First-principles data

Formula & Space group & System & Theory & Remark & Hf-rich equilibrium activation enthalpy of diffusion via V_Hf, with its most stable site as the zero of energy [eV] & Q (V_Hf mechanism, equilibrium, C-rich, from the most stable site) [eV] \\
\hline
HfC & Fm-3m & dissolved Nb, rich limits set by the pure elements or spontaneous vacancies, ignoring other compounds & r2SCAN meta-GGA & this method missed its lab check & 14.25 & 12.81 \\